First-principles data

At the HSE06 hybrid DFT level, a neutral indium vacancy defect (site 2 of 5) in In5GaN4As2 [Cm, monoclinic] (24-atom supercell, elemental reference states) (remark: doubtful: it includes the strain energy of another functional's geometry) shows an energy of formation of 4.41 eV.
At the rVV10 level, In3Ga5Se4S4 [Pm, monoclinic] shows an electron band mass of 0.10 m_e.
At the r²SCAN+SOC level, gallium at the silicon position in IrPtSi4 [Fddd, orthorhombic] (1 out of 16) (remark: doubtful: it includes the strain energy of another functional's geometry) shows a ΔE_sub of -0.01 eV.
According to HSE06 hybrid DFT, thallium at the aluminum position (13-fold site) in Mn2FeAl3 [P4/mmm, tetragonal] (1 out of 12) (remark: doubtful: it includes the strain energy of another functional's geometry) has a ΔE_sub of 1.99 eV.
According to GGA-PBEsol, lead at the indium position in InCoF6 [R-3, rhombohedral] (1 out of 4) has an average DOS within approximately ±0.4 eV of the Fermi level of 0.458 states/eV per atom, a spin polarisation in the vicinity of the Fermi level of -98.26 %, a net magnetic moment of the simulation cell (spin only) of 15 Bohr magnetons and a largest on-site spin moment of 3.051 Bohr magnetons.
At the rev-vdW-DF2 level, RbAuSeS2 [C2/c] shows a computed minimum vertical band gap of 1.776 eV.
According to HSE06 hybrid DFT, platinum at the silver position in Ag2Cu3Al8 [Cmmm, orthorhombic] (1 out of 4) has a ΔE_sub of -3.29 eV.
According to GGA-PBEsol, LaCo2SiP [I4mm, tetragonal] has a ΔEf of -0.94 eV atom⁻¹.
According to r2SCAN meta-GGA, S substituting for Se (site 3 of 4) in MgPb2Se3 [P-3m1] (1 in 18) has a computed maximum gap around the Fermi energy of 0.522 eV and a computed energy gap between occupied and unoccupied states of 0.522 eV.
At the r2SCAN meta-GGA level, a neutral In-on-Sc antisite in Y3Sc2InN6 [P2/m] (24-atom cell, from the pure elements) shows an energy of formation of 4.28 eV.
According to r²SCAN+D3(BJ)+SOC, neutral carbon at an interstitial site in Re4Al11 [P-1, triclinic] (rhenium-rich, 30 atoms/cell) (remark: doubtful: it includes the strain energy of another functional's geometry) has an energy of formation of 1.42 eV.
At the r2SCAN meta-GGA level, the (110) face of BaAg2SiSe2Te2 [Fmm2, orthorhombic] (t_film = 14.5 Å) shows a computed minimum vertical band gap of 1.202 eV.
According to TM, neutral antisite ruthenium on the rhodium sublattice in RuRh2Ga3 [P4/mmm, tetragonal] (24 atoms/cell) has an average DOS within approximately ±0.4 eV of the Fermi level of 0.375 states/eV per atom.
According to BEEF-vdW, a neutral tungsten vacancy defect (next to 2 Mo and 6 W) in W7Mo [Im-3m, cubic] (32 atoms/cell) has an average DOS within approximately ±0.4 eV of the Fermi level of 0.498 states/eV per atom.
According to BLYP, copper at the nickel position in ZrNi2Si2 [I4/mmm, tetragonal] (1 out of 10) has an average DOS within approximately ±0.4 eV of the Fermi level of 0.542 states/eV per atom.
At the mBEEF level, nickel at the iridium position (next to 3 Al and 6 Th) in ThIrAl [P31m, trigonal] (1 out of 9) shows an average DOS within approximately ±0.4 eV of the Fermi level of 0.622 states/eV per atom.
At the r2SCAN meta-GGA level, the (001) face of copper molybdate-III [P-1, triclinic] (t_film = 5.8 Å) (remark: not the ground state) shows an ionization energy of 7.04 eV.
At the TASK level, a neutral F vacancy (next to 1 Bi, 8 F, 2 Hg and 1 Na) in NaHgBiF6 [P3] (27-atom cell) shows a net magnetic moment of the simulation cell (spin only) of 0.998 Bohr magnetons and a largest on-site spin moment of 0.532 Bohr magnetons.
At the r2SCAN meta-GGA level, a thin film exposing the (10-10) face of Au5Al (thickness ≈ 13 Å, indexed as {11-20} in the underlying hexagonal cell, Hg substituted for the outermost Au) shows an average DOS within approximately ±0.2 eV of the Fermi level of 0.317 states/eV per atom.
According to PET-OMAD-S (machine-learned potential), YScPd [P-62m, hexagonal] has a ΔEf of -0.63 eV atom⁻¹.
At the GGA-PBEsol level, the (110) face of Rh2PdZn3 [P4/mmm, tetragonal] (t_film = 8.4 Å) (remark: doubtful) shows an average DOS within approximately ±0.2 eV of the Fermi level of 0.576 states/eV per atom.
According to GGA-PBEsol, Ga substituting for Sn (next to 4 Ge) in Si3Ge2Sn [Cm] (1 in 6) has a computed energy gap between occupied and unoccupied states of 0.000 eV.
According to SevenNet-0 (machine-learned potential), the (11-20) face of Ti4SiC2Sb [P-6m2, hexagonal] (t_film = 7.8 Å) has an E_surf of 1.64 J/m2.
According to GW (G0W0@r²SCAN), zirconium at the zinc position in Cu2ZnSiS4 (copper zinc silicon sulfide) [Pmn21, orthorhombic] (1 out of 4) has a computed maximum gap around the Fermi energy of 1.503 eV. Experiment gives undoped Cu2ZnSiS4 (orthorhombic, wurtzite-derived, Pmn21) a band gap of 3.04 eV.
At the HSE06 hybrid DFT level, the (010) face of Mg2Pd3Zn4 [C2/m, monoclinic] (t_film = 7.8 Å) shows a computed energy gap of 0.00 eV.
According to DFT-LDA, a neutral palladium vacancy defect (next to 2 In, 8 Pd and 2 W) in WPd6In [P4/mmm, tetragonal] (32 atoms/cell) has an average DOS within approximately ±0.4 eV of the Fermi level of 0.675 states/eV per atom.
According to HSEsol, the (10-11) face of ilmenite-type zinc metagermanate (t_film = 12.4 Å) has a computed minimum vertical band gap of 3.539 eV.
At the rMS-RPBEl level, the (001) face of MgAg3ZnGa [P21/m, monoclinic] (t_film = 8.9 Å) shows an average DOS within approximately ±0.2 eV of the Fermi level of 0.320 states/eV per atom.
At the optPBE-vdW level, LaPrLi2In10 [I4/mmm, tetragonal] shows a total magnetic moment per atom of 0.17 Bohr magnetons per atom.
At the r2SCAN meta-GGA level, MgTi3N [R-3m] shows an average DOS within approximately ±0.4 eV of the Fermi level of 0.707 states/eV per atom.
At the HSE06 hybrid DFT level, the (100) face of CsHg2GaSe4 [I222, orthorhombic] (t_film = 13.3 Å) shows a computed minimum vertical band gap of 2.727 eV.
According to mBEEF, the (110) surface of SrZrPd2 [P4/mmm] (7.2 Å film) (remark: doubtful) has an average DOS within approximately ±0.2 eV of the Fermi level of 0.673 states/eV per atom.